Computed values

Within WC, TiAu4Zn3 (space group Cmmm) is found to have an electronic density of states near the Fermi level (within about 0.4 eV) of 0.511 states/eV per atom. TaTiMo2Al12 (space group Fmmm) was studied in GGA-PBEsol, where its electronic density of states near the Fermi level (within about 0.4 eV) equals 0.388 states/eV per atom. Within HSE, a neutral Au-site vacancy (VAu) (site 1 of 4) in Au4Ag5InSn2 (space group P3m1) (cell size N_atoms = 48) is found to have an electronic density of states near the Fermi level (within about 0.4 eV) of 0.274 states/eV per atom. A neutral Nb-site vacancy (VNb) in Ti2NbB4 (space group Immm) (cell size N_atoms = 35) was studied in HISS, where its electronic density of states near the Fermi level (within about 0.4 eV) equals 0.250 states/eV per atom.